IrTe6I3 (R-3c) | r2SCAN+rVV10 | shear modulus of elasticity: 9.6 GPa | Young modulus: 24.9 GPa | transverse contraction ratio: 0.29 | volumetric mass density: 6.45 g/cc | bulk modulus −V(∂P/∂V): 18.8 GPa | universal anisotropic index: 4.0